First-principles data

With PBEsol, we obtain for the (110) surface of Ge3C2 in Imm2 (8.1 Å film) a surface energy of 1.77 J/m2.